Simulation summary

TaNi9Sb2 [P4/mmm] | r2SCAN | transport spin polarisation P_t (negative for minority spin) 0.00 % | ħω_p (minimum over directions) 1.34 eV | max. eigenvalue of the ω_p tensor 2.69 eV | ρλ product 26.4 10⁻¹⁶ Ω m² | resistivity–mean free path product along the most favorable axis 19.9 10⁻¹⁶ Ω m² | ρλ along the worst axis 76.9 10⁻¹⁶ Ω m²
FeCuAl [P4/nmm] | r2SCAN | transport spin polarisation P_t (negative for minority spin) 64 % | ħω_p (minimum over directions) 5.65 eV | max. eigenvalue of the ω_p tensor 5.96 eV | ρλ product 11.0 10⁻¹⁶ Ω m² | resistivity–mean free path product along the most favorable axis 9.9 10⁻¹⁶ Ω m² | ρλ along the worst axis 13.8 10⁻¹⁶ Ω m²